| Compound | Case | Method | Remark | Result |
|---|---|---|---|---|
| clean W(110) surface | reaction [C7H5O2]* + MoCl5 → Cl* + [C7H5O2]MoCl4* at a full inhibitor layer of benzoic acid (bound by PhCOOH → C7H5O2* + ½ H2; 2.0 per nm²), 10 Pa gas pressure, 1.48 nm² cell | transition-state theory on rev-vdW-DF2//r2SCAN+rVV10 | not checked against measurements; from a constrained structure, not a true saddle; the product can fall back, so it assumes a further step that takes 1 s; with estimated vibrations | log10 of the site-normalised net rate (s⁻¹) at 250 °C, parallel reactions not considered -1.6; log10 of the site-normalised net rate (s⁻¹) at 400 °C, parallel reactions not considered -4.3; log10 of the site-normalised net rate (s⁻¹) at 550 °C, parallel reactions not considered -6.0 |
| a-HfO2 (6.7 OH/nm²) | reaction O-[C6H12BO2]* + Hf(NMe2)4 → O-Hf(NMe2)3* + [C6H12BO2]NMe2 (Hf(NMe2)4 = tetrakis(dimethylamido)hafnium) at a full inhibitor layer of pinacolborane (bound by HBpin + H* → BC6H12O2* + H2; 3.3 per nm²), less one molecule per cell,, 10 Pa gas pressure, 1.19 nm² cell | transition-state theory on ωB97M-V//r2SCAN+rVV10 | not checked against measurements; from a constrained structure, not a true saddle; one patch of a glass that a learned potential made; the true top may be higher; with estimated vibrations | log10 of the site-normalised net rate (s⁻¹) at 150 °C, parallel reactions not considered -10.4; log10 of the site-normalised net rate (s⁻¹) at 250 °C, parallel reactions not considered -9.9; log10 of the site-normalised net rate (s⁻¹) at 350 °C, parallel reactions not considered -9.5 |
| amorphous MoO3 with 4.1 OH per nm² (a model of molybdenum's native oxide), carrying the product of Mo(MeCp)(CO)2(NO) → Mo(MeCp)(CO)(NO)* + CO | reaction Mo(MeCp)(CO)(NO)* + H2 → MoH(CO)(NO)* + MeCpH, 10 Pa gas pressure, 1.46 nm² cell | transition-state theory on r2SCAN+rVV10 | not checked against measurements; a higher saddle may lie on the way; a lower path may exist; a spin crossing wasn't calculated; its electronic state is in doubt; one patch of a glass that a learned potential made; the precursor's own reaction is doubtful | log10 of the site-normalised net rate (s⁻¹) at 150 °C, parallel reactions not considered -15.2; log10 of the site-normalised net rate (s⁻¹) at 250 °C, parallel reactions not considered -11.7; log10 of the site-normalised net rate (s⁻¹) at 350 °C, parallel reactions not considered -9.3; log10 of the site-normalised net rate (s⁻¹) at 450 °C, parallel reactions not considered -7.5 |
| SiO2 (amorphous, dried, strained exposed Si, 1.4 free OH/nm²) | reaction O-H* + Hf(NEtMe)4 → O-Hf(NEtMe)3* + HNEtMe (Hf(NEtMe)4 = tetrakis(ethylmethylamido)hafnium), 10 Pa gas pressure, 1.45 nm² cell | transition-state theory on rev-vdW-DF2//r2SCAN+rVV10 | this method missed its lab check on sticking probabilities; no saddle was found; one patch of a glass that a learned potential made; the path is probably at a poor site; the slab has a lower form | log10 of the site-normalised net rate (s⁻¹) at 150 °C, parallel reactions not considered 0.6; log10 of the site-normalised net rate (s⁻¹) at 250 °C, parallel reactions not considered 3.5; log10 of the site-normalised net rate (s⁻¹) at 350 °C, parallel reactions not considered 4.0 |
| a-Si3N4 (F: 4.3 nm⁻², NH: 4.3 nm⁻²) | reaction N-H* + Hf(OtBu)4 → N-Hf(OtBu)3* + tBuOH (Hf(OtBu)4 = tetrakis(tert-butoxo)hafnium), 10 Pa gas pressure, 1.16 nm² cell | transition-state theory on r2SCAN+rVV10 | this method missed its lab check on sticking probabilities; crowded by its periodic images; its edge-sharing tetrahedra may be unusually reactive; one patch of a glass that a learned potential made; the slab has a lower form | log10 of the site-normalised net rate (s⁻¹) at 150 °C, parallel reactions not considered 1.5; log10 of the site-normalised net rate (s⁻¹) at 250 °C, parallel reactions not considered 0.1; log10 of the site-normalised net rate (s⁻¹) at 350 °C, parallel reactions not considered -0.7; log10 of the site-normalised net rate (s⁻¹) at 450 °C, parallel reactions not considered -1.4 |
| clean Ru(0001) surface | reaction C3H8ClSi* → CH2* + C2H6ClSi* at a full inhibitor layer of chlorotrimethylsilane (bound by SiMe3Cl → SiC3H8Cl* + ½ H2; 2.5 per nm²), slab cell with a surface area of 1.57 nm² | transition-state theory on r2SCAN+rVV10 | this method missed its lab check on layers' densities and losses; faster ways of decomposing weren't searched; some of the layer's molecules broke further as it was packed; the product can fall back, so it assumes a further step that takes 1 s; the products may lie far above their lowest places; with estimated vibrations | log10 of the site-normalised net rate (s⁻¹) at 150 °C, parallel reactions not considered 3.0; log10 of the site-normalised net rate (s⁻¹) at 250 °C, parallel reactions not considered 2.2; log10 of the site-normalised net rate (s⁻¹) at 350 °C, parallel reactions not considered 1.7; log10 of the site-normalised net rate (s⁻¹) at 450 °C, parallel reactions not considered 1.3 |
| bare TiN(100) | reaction Si2Cl6 → Si(SiCl3)Cl2* + Cl* at a full inhibitor layer of butanethiol (bound by BuSH → C4H9S* + ½ H2; 5.6 per nm²), less one molecule per cell,, 1.78 nm² cell, gas at 10 Pa | transition-state theory on optB88-vdW//r2SCAN+rVV10 | not checked against measurements; a product has no bond to the surface, and might desorb; from a constrained structure, not a true saddle; includes a rearrangement of the surface; other bonds change too; the inhibitors move aside, over an unknown barrier; the product can fall back, so it assumes a further step that takes 1 s; the reference layer relaxed to a lower form; the top may be a constrained point on the way into the layer; with estimated vibrations | log10 of the site-normalised net rate (s⁻¹) at 250 °C, parallel reactions not considered -12.6; log10 of the site-normalised net rate (s⁻¹) at 400 °C, parallel reactions not considered -12.9; log10 of the site-normalised net rate (s⁻¹) at 550 °C, parallel reactions not considered -13.1 |
| bare Cu(111) | reaction [C8H20NSi]* + Ru(EtCp)2 → EtCp* + [C8H20NSi]Ru(EtCp)* (Ru(EtCp)2 = bis(ethylcyclopentadienyl)ruthenium) at a full inhibitor layer of butyl(dimethylamino)dimethylsilane (bound by SiMe2(nBu)(NMe2) → SiC8H20N* + ½ H2; 1.3 per nm²), 1.48 nm² cell, gas at 10 Pa | transition-state theory on optB88-vdW//r2SCAN+rVV10 | not checked against measurements; an unconfirmed saddle; the product can fall back, so it assumes a further step that takes 1 s; with estimated vibrations | log10 of the site-normalised net rate (s⁻¹) at 150 °C, parallel reactions not considered -30.9; log10 of the site-normalised net rate (s⁻¹) at 250 °C, parallel reactions not considered -27.4; log10 of the site-normalised net rate (s⁻¹) at 350 °C, parallel reactions not considered -25.1 |
| bare Mo(110) | reaction Mo(CO)6 → Mo(CO)5* + CO* at a full inhibitor layer of bis(dimethylamino)dimethylsilane (bound by SiMe2(NMe2)2 → SiC6H17N2* + ½ H2; 2.0 per nm²), 1.54 nm² cell, gas at 10 Pa | transition-state theory on rev-vdW-DF2//r2SCAN+rVV10 | not checked against measurements; from a constrained structure, not a true saddle; the inhibitors move aside, over an unknown barrier; the top may be a constrained point on the way into the layer; with estimated vibrations | log10 of the site-normalised net rate (s⁻¹) at 150 °C, parallel reactions not considered -8.7; log10 of the site-normalised net rate (s⁻¹) at 250 °C, parallel reactions not considered -7.7; log10 of the site-normalised net rate (s⁻¹) at 350 °C, parallel reactions not considered -6.9 |
| Si0.5Ge0.5(100) surface in which each Si–Ge dimer has OH on Si and H on Ge, with the OH alternating between the two sides of the row | reaction Ge-H* + Ru(tmm)(CO)3 → Ge-Ru(CO)3(tmm·H)* (Ru(tmm)(CO)3 = tricarbonyl(trimethylenemethane)ruthenium) at a full inhibitor layer of (dimethylamino)trimethylsilane (bound by SiMe3(NMe2) + H* → SiC3H9* + C2H7N; 3.3 per nm²), 10 Pa gas pressure, 1.22 nm² cell | transition-state theory on r2SCAN+rVV10 | not checked against measurements; a structure isn't fully relaxed; from a constrained structure, not a true saddle; one random arrangement of the alloy; the final products' energy is unknown; with estimated vibrations | log10 of the site-normalised net rate (s⁻¹) at 150 °C, parallel reactions not considered -51.0; log10 of the site-normalised net rate (s⁻¹) at 250 °C, parallel reactions not considered -41.4; log10 of the site-normalised net rate (s⁻¹) at 350 °C, parallel reactions not considered -34.9 |
| Si(100)-(2×1), with one H on each dimer atom, carrying the product of Si-H* + MoO2Cl2 → Si-MoO2Cl* + HCl (with one of its O inserted into a bond of the surface) | reaction MoOCl(μ-O)* + H2 → MoHCl(OH)(μ-O)*, 10 Pa gas pressure, 1.18 nm² cell | transition-state theory on optB88-vdW//r2SCAN+rVV10 | not checked against measurements; a barrierless path may exist; a spin crossing wasn't calculated; a structure isn't fully relaxed; its electronic state is in doubt; the path runs on past a lower product; the path was followed in a higher electronic state; the precursor's own reaction is doubtful; the product can fall back, so it assumes a further step that takes 1 s | log10 of the site-normalised net rate (s⁻¹) at 150 °C, parallel reactions not considered -11.9; log10 of the site-normalised net rate (s⁻¹) at 250 °C, parallel reactions not considered -11.5; log10 of the site-normalised net rate (s⁻¹) at 350 °C, parallel reactions not considered -11.2; log10 of the site-normalised net rate (s⁻¹) at 450 °C, parallel reactions not considered -10.9 |
| clean C54-TiSi2(001) surface | reaction Hf(MeCp)2Me2 → Hf(MeCp)2Me* + Me* (Hf(MeCp)2Me2 = dimethylbis(methylcyclopentadienyl)hafnium), 10 Pa gas pressure, 1.57 nm² cell | transition-state theory on r2SCAN+rVV10 | this method missed its lab check on sticking probabilities; includes a rearrangement of the surface; other bonds change too; the product can fall back, so it assumes a further step that takes 1 s; the saddle may be that of another motion; the slab has a lower form | log10 of the site-normalised net rate (s⁻¹) at 150 °C, parallel reactions not considered 2.6; log10 of the site-normalised net rate (s⁻¹) at 250 °C, parallel reactions not considered 2.0; log10 of the site-normalised net rate (s⁻¹) at 350 °C, parallel reactions not considered 0.8; log10 of the site-normalised net rate (s⁻¹) at 450 °C, parallel reactions not considered -1.3 |
| bare Pt(111) | reaction Ru(cymene)(chd) → Ru(chd)* + cymene* (Ru(cymene)(chd) = (1,3-cyclohexadiene)(p-cymene)ruthenium), 1.07 nm² cell, gas at 10 Pa | transition-state theory on r2SCAN+rVV10 | this method missed its lab check on sticking probabilities; crowded by its periodic images; from a constrained structure, not a true saddle; its electronic state is in doubt; the adsorbed molecule has a nearly broken bond; the product can fall back, so it assumes a further step that takes 1 s; with estimated vibrations | log10 of the site-normalised net rate (s⁻¹) at 150 °C, parallel reactions not considered 2.7; log10 of the site-normalised net rate (s⁻¹) at 250 °C, parallel reactions not considered 2.3; log10 of the site-normalised net rate (s⁻¹) at 350 °C, parallel reactions not considered 2.0; log10 of the site-normalised net rate (s⁻¹) at 450 °C, parallel reactions not considered 1.8 |